{"formula": "tetragonal CeC2", "sg": "I4/mmm", "xc": "r2SCAN", "density ρ [g/cm3]": 5.87, "energy above the convex hull of competing phases [meV atom⁻¹]": -1, "cohesive energy per atom [eV atom⁻¹]": 6.71, "N(EF) [per eV per atom]": 0.66, "experiment": "density 5.586 g/cm³ (CaC2 type)"}
{"formula": "triclinic Lu11Y12ZrO48", "sg": "P1", "xc": "r2SCAN", "density ρ [g/cm3]": 7.12, "energy above the convex hull of competing phases [meV atom⁻¹]": 39, "cohesive energy per atom [eV atom⁻¹]": 6.53}
{"formula": "cubic Ni2Fe3N", "sg": "P4_132", "xc": "r2SCAN", "density ρ [g/cm3]": 8.10, "energy above the convex hull of competing phases [meV atom⁻¹]": 48, "cohesive energy per atom [eV atom⁻¹]": 4.75, "N(EF) [per eV per atom]": 0.82}
{"formula": "Pa3Si", "sg": "Pm-3m", "xc": "r2SCAN", "density ρ [g/cm3]": 13.67, "energy above the convex hull of competing phases [meV atom⁻¹]": 6, "cohesive energy per atom [eV atom⁻¹]": 6.27, "N(EF) [per eV per atom]": 1.86}
{"formula": "zinc-blende GaAs", "xc": "r²SCAN+rVV10", "density ρ [g/cm3]": 5.33, "energy above the convex hull of competing phases [meV atom⁻¹]": -437, "cohesive energy per atom [eV atom⁻¹]": 3.48, "experiment": "density 5.3 g/cm³ (cubic, single crystal), cohesive energy 3.17 eV per atom (enthalpy of atomisation)"}
{"formula": "orthorhombic AgCNO", "sg": "Cmcm", "xc": "r²SCAN+rVV10", "density ρ [g/cm3]": 4.35, "energy above the convex hull of competing phases [meV atom⁻¹]": 899, "cohesive energy per atom [eV atom⁻¹]": 4.25, "experiment": "density 4.107 g/cm³ (orthorhombic, single crystal, X-ray density, X-ray diffraction)"}
{"formula": "tetragonal ordered ZnTe0.25Se0.75", "sg": "I-42m", "xc": "r²SCAN+rVV10", "density ρ [g/cm3]": 5.46, "energy above the convex hull of competing phases [meV atom⁻¹]": 14, "cohesive energy per atom [eV atom⁻¹]": 2.89}
{"formula": "trigonal K16Na16TiO48Te15", "sg": "P3", "xc": "r2SCAN", "density ρ [g/cm3]": 3.66, "energy above the convex hull of competing phases [meV atom⁻¹]": 59, "cohesive energy per atom [eV atom⁻¹]": 3.78}
{"formula": "orthorhombic Al7Cu5Hf", "sg": "Imm2", "xc": "r2SCAN", "density ρ [g/cm3]": 6.23, "energy above the convex hull of competing phases [meV atom⁻¹]": 9, "cohesive energy per atom [eV atom⁻¹]": 4.23, "N(EF) [per eV per atom]": 0.22}
{"formula": "trigonal SnZrSe4", "sg": "P-3m1", "xc": "r²SCAN+rVV10", "density ρ [g/cm3]": 5.60, "energy above the convex hull of competing phases [meV atom⁻¹]": 0, "cohesive energy per atom [eV atom⁻¹]": 4.38}
{"formula": "SnIrSe", "sg": "P21/c", "xc": "r²SCAN+rVV10", "density ρ [g/cm3]": 10.69, "energy above the convex hull of competing phases [meV atom⁻¹]": 1, "cohesive energy per atom [eV atom⁻¹]": 5.01}
{"formula": "Nd2ThSi4", "sg": "Immm", "xc": "r2SCAN", "density ρ [g/cm3]": 6.68, "energy above the convex hull of competing phases [meV atom⁻¹]": -8, "N(EF) [per eV per atom]": 0.42}
{"formula": "ferroelectric LiTaO3", "sg": "R3c", "xc": "r2SCAN", "density ρ [g/cm3]": 7.45, "energy above the convex hull of competing phases [meV atom⁻¹]": -38, "cohesive energy per atom [eV atom⁻¹]": 6.53, "experiment": "density 7.45 g/cm³ (3m, single crystal)"}
{"formula": "rhombohedral Sc5N4", "sg": "R-3m", "xc": "PBEsol", "density ρ [g/cm3]": 4.10, "energy above the convex hull of competing phases [meV atom⁻¹]": 16, "N(EF) [per eV per atom]": 0.22}
{"formula": "ZrGe", "sg": "Pnma", "xc": "LDA", "density ρ [g/cm3]": 7.60, "energy above the convex hull of competing phases [meV atom⁻¹]": -30, "N(EF) [per eV per atom]": 0.18}
{"formula": "tetragonal HgPr2Si2", "sg": "P4/mbm", "xc": "r2SCAN", "density ρ [g/cm3]": 7.42, "energy above the convex hull of competing phases [meV atom⁻¹]": 38, "N(EF) [per eV per atom]": 0.38}
{"formula": "tetragonal TiBa2O4", "sg": "I4/mmm", "xc": "r2SCAN", "density ρ [g/cm3]": 5.99, "energy above the convex hull of competing phases [meV atom⁻¹]": 15, "cohesive energy per atom [eV atom⁻¹]": 6.15, "experiment": "TiBa2O4 (P21/c): density 5.3 g/cm³ (pycnometric)"}
{"formula": "tetragonal Sn7Be16WGe8As32", "sg": "P-4", "xc": "r2SCAN", "density ρ [g/cm3]": 5.13, "energy above the convex hull of competing phases [meV atom⁻¹]": 45, "cohesive energy per atom [eV atom⁻¹]": 3.55}
{"formula": "hexagonal Zr4CdN3", "sg": "P6_3/mmc", "xc": "r2SCAN", "density ρ [g/cm3]": 7.32, "energy above the convex hull of competing phases [meV atom⁻¹]": 10, "cohesive energy per atom [eV atom⁻¹]": 6.28, "N(EF) [per eV per atom]": 0.44}
{"formula": "orthorhombic Sc5Sb3", "sg": "Pnma", "xc": "r²SCAN+rVV10", "density ρ [g/cm3]": 5.31, "energy above the convex hull of competing phases [meV atom⁻¹]": -23, "cohesive energy per atom [eV atom⁻¹]": 4.67, "N(EF) [per eV per atom]": 0.61}
{"formula": "Li6Pt2N3", "sg": "Amm2", "xc": "r2SCAN", "density ρ [g/cm3]": 5.77, "energy above the convex hull of competing phases [meV atom⁻¹]": 45, "cohesive energy per atom [eV atom⁻¹]": 3.65, "N(EF) [per eV per atom]": 0.15}
{"formula": "trigonal SnTi2O6", "sg": "P-31m", "xc": "r²SCAN+U+rVV10", "density ρ [g/cm3]": 5.35, "energy above the convex hull of competing phases [meV atom⁻¹]": 41}
{"formula": "Sr2CuTeO6", "sg": "I4/m", "xc": "r2SCAN", "density ρ [g/cm3]": 6.11, "energy above the convex hull of competing phases [meV atom⁻¹]": -3, "cohesive energy per atom [eV atom⁻¹]": 4.71}
{"formula": "V4C3H", "sg": "R-3m", "xc": "r2SCAN", "density ρ [g/cm3]": 5.78, "energy above the convex hull of competing phases [meV atom⁻¹]": 27, "cohesive energy per atom [eV atom⁻¹]": 6.05, "N(EF) [per eV per atom]": 0.33}
{"formula": "zinc-blende ZnPo", "xc": "r2SCAN", "density ρ [g/cm3]": 7.20, "energy above the convex hull of competing phases [meV atom⁻¹]": -304, "cohesive energy per atom [eV atom⁻¹]": 2.14, "experiment": "density 7.2 g/cm³ (sphalerite)"}
{"formula": "hexagonal ScS", "sg": "P6_3/mmc", "xc": "PBEsol", "density ρ [g/cm3]": 3.73, "energy above the convex hull of competing phases [meV atom⁻¹]": -70, "N(EF) [per eV per atom]": 0.38, "experiment": "ScS (Fm-3m): density 3.66 g/cm³ (x-ray)"}
{"formula": "tetragonal Cd2Mg4N", "sg": "I4_1/amd", "xc": "r2SCAN", "density ρ [g/cm3]": 4.51, "energy above the convex hull of competing phases [meV atom⁻¹]": 56, "cohesive energy per atom [eV atom⁻¹]": 2.30, "N(EF) [per eV per atom]": 0.29}
{"formula": "monoclinic VBiSb14Te24", "sg": "Cm", "xc": "r²SCAN+rVV10", "density ρ [g/cm3]": 6.43, "energy above the convex hull of competing phases [meV atom⁻¹]": 7, "cohesive energy per atom [eV atom⁻¹]": 2.83, "N(EF) [per eV per atom]": 0.22}
{"formula": "trigonal Zr6O", "sg": "P-31m", "case": "spin polarization neglected", "xc": "r2SCAN", "density ρ [g/cm3]": 6.53, "cohesive energy per atom [eV atom⁻¹]": 6.14, "N(EF) [per eV per atom]": 0.57}
{"formula": "Ba3CuAg", "sg": "C2/m", "xc": "r²SCAN+rVV10", "density ρ [g/cm3]": 4.71, "energy above the convex hull of competing phases [meV atom⁻¹]": 39, "cohesive energy per atom [eV atom⁻¹]": 2.85, "N(EF) [per eV per atom]": 0.96}
{"formula": "rhombohedral La4Si2I", "sg": "R-3m", "xc": "r²SCAN+rVV10", "density ρ [g/cm3]": 5.11, "energy above the convex hull of competing phases [meV atom⁻¹]": 99, "cohesive energy per atom [eV atom⁻¹]": 4.84, "N(EF) [per eV per atom]": 0.40}
{"formula": "tetragonal InMg2AgTe4", "sg": "I-42m", "xc": "r²SCAN+rVV10", "density ρ [g/cm3]": 4.86, "energy above the convex hull of competing phases [meV atom⁻¹]": 9, "cohesive energy per atom [eV atom⁻¹]": 3.10}